- Ti_Al defect near the interface between amorphous Al2O3 and the amorphous InGaZnO4 beneath it, site in the amorphous Al2O3 film, 0.5 Å off interface 2, CN = 4 (O): hybrid DFT (HSE06) (remark: one site in one model) net spin magnetic moment in charge state 0 1 μB, Ti–O bond length, the shortest bond of the Ti atom, in charge state 0 1.826 Å, net atomic charge on the Ti atom from IAO population analysis, charge state 0 1.36 e, largest local magnetic moment by Hirshfeld analysis, on Ti, charge state 0 0.84 μB
- an O vacancy with added H near the interface of amorphous HfO2 on amorphous SiO2, 2.0 Å into the amorphous HfO2 from interface 1: hybrid DFT (HSE06) (remark: one site in one model) net spin magnetic moment in charge state -3 0.00 μB, H–Hf bond length, the shortest bond of the H atom, in charge state -3 1.879 Å, net atomic charge on the H atom from IAO population analysis, charge state -3 -0.19 e
- vacant As site near the interface of Al2O3 with As-terminated In0.5Ga0.5As(001), interface 1 (Al2O3 on the upper As-terminated (001) face of In0.5Ga0.5As), 6.8 Å into In0.5Ga0.5As, bonded to 2 Ga + 2 In: hybrid DFT (HSE06) (remark: one site in one model) net spin magnetic moment in charge state -2 1 μB, shortest Ga–In separation across the vacancy, charge state -2 2.73 Å, largest local magnetic moment by Hirshfeld analysis, on Ga, charge state -2 0.19 μB
- CH3-decorated Si dangling bond with three Si back-bonds near the HfO2/Si(001) interface, 0.6 Å below the upper HfO2/Si(001) interface (interface 1), in the Si: hybrid DFT (HSE06) (remark: one site in one model; its depth differs with its charge) net spin magnetic moment in charge state 0 0.00 μB
- defect complex of C_O and H near the interface of amorphous HfO2 on amorphous InGaZnO4, 3.1 angstroms inside the InGaZnO4 (amorphous) from interface 1: hybrid DFT (HSE06) (remark: one site in one model; its depth differs with its charge) net spin magnetic moment in charge state +1 0.00 μB
- defect complex of N_O and H near the interface of amorphous Al2O3 on amorphous InGaZn4O7, 2.2 angstroms inside the InGaZn4O7 (amorphous) from interface 1: hybrid DFT (HSE06) (remark: one site in one model; the passivant doesn't stay bonded at the defect) net spin magnetic moment in charge state +3 1 μB, largest local magnetic moment by Hirshfeld analysis, on N, charge state +3 0.62 μB
- O vacancy with added 2 H near the interface of SiO2 on the polar faces of 4H-SiC (model 3), a-SiO2, 0.8 Å from interface 1 with the Si-terminated (0001) face of 4H-SiC: hybrid DFT (HSE06) (remark: one site in one model) net spin magnetic moment in charge state +1 1 μB, largest local magnetic moment by Hirshfeld analysis, on Si, charge state +1 0.53 μB
- V_O near an interface of Al2O3/SiO2/Si(001), 2.2 Å inside a-SiO2, from interface 3, the second interface of SiO2 with Al2O3, site with 1 Al + 1 Si neighbours: hybrid DFT (HSE06) (remark: one site in one model) net spin magnetic moment in charge state +1 1 μB, shortest Si–Al separation across the vacancy, charge state +1 3.40 Å, largest local magnetic moment by Hirshfeld analysis, on Si, charge state +1 0.51 μB
- Ga vacancy near the interface between SiO2 and GaN(1-100), depth 6.3 Å in GaN from interface 1, 4 N nearest neighbours: hybrid DFT (HSE06) (remark: one site in one model) net spin magnetic moment in charge state -1 2 μB, d(N–N), shortest across the vacancy in the -1 charge state 3.40 Å, largest local magnetic moment by Hirshfeld analysis, on N, charge state -1 0.74 μB
- defect complex of C_O and H near the interface of amorphous HfO2 on amorphous InGa3Zn2O8, 1.9 angstroms inside the InGa3Zn2O8 (amorphous) from interface 1: hybrid DFT (HSE06) (remark: one site in one model) net spin magnetic moment in charge state -1 0.00 μB
- V_O near the interface of orthorhombic Hf0.5Zr0.5O2 with its (100) face on amorphous Al2O3, site in the amorphous Al2O3 film, 3.4 Å off interface 1, CN = 3 (Al): hybrid DFT (HSE06) (remark: one site in one model; the defect moves or rebonds away from this site) net spin magnetic moment in charge state +2 0.00 μB, d(Al–Al), shortest across the vacancy in the +2 charge state 2.91 Å
- interstitial Si near the interface of SiO2 on Si(001) (model 3), 4.2 Å into amorphous SiO2 from interface 1, bonded to 4 O at charge +2 and to 3 O + 1 Si at charge 0: hybrid DFT (HSE06) (remark: one site in one model; the defect moves or rebonds away from this site) net spin magnetic moment in charge state +1 1 μB, Si–O bond length, the shortest bond of the Si atom, in charge state +1 1.610 Å, net atomic charge on the Si atom from IAO population analysis, charge state +1 1.84 e, largest local magnetic moment by Hirshfeld analysis, on Si, charge state +1 0.59 μB